First-principles data

Formula  Symmetry  Method  Remark  net magnetic moment μ [μB/atom]
trigonal hafnium molybdate  P-3m1, #164  DFT-HSE06  -  0.00
La₈Bi₇IO₃₂  P1, #1  DFT-HSE06  -  0.00
GaMoO₄  C2/m, #12  DFT-r2SCAN  -  0.00
CaZnGa4O8  F-43m  HSEsol  -  0.00
Ce₂₀BiO₄₂  P-3, #147  DFT-r2SCAN  the magnetic order is undecided  0.02
Cd₅(SH)S₄Cl  Pmn2₁, #31  HSE06+D3  -  0.00
GeSi₇  P2₁, #4  r²SCAN+rVV10  -  0.00
GaAl₂As₃  Pbca, #61  r²SCAN+rVV10  -  0.00
Gd₂W₄O₁₅  P2₁/c, #14  r²SCAN+rVV10  the magnetic order is undecided  0.00
Ba₄La₂Cu₅TaO₁₄  P4/mbm, #127  DFT-r2SCAN  -  0.00
NiAuBi₃  P2₁/m, #11  r²SCAN+rVV10  -  0.00
LaInN2  Pna21  HSEsol  -  0.00
Na₇CuCl₈  Fm-3m, #225  r²SCAN+rVV10  -  0.00
Ta3Nb2O11ClF  P1  r²SCAN+D4  -  0.00
CsBe₆Si₉P₁₅  Cm, #8  r²SCAN+rVV10  -  0.00
chromium orthoniobate  P-42₁m, #113  DFT-r2SCAN  -  0.00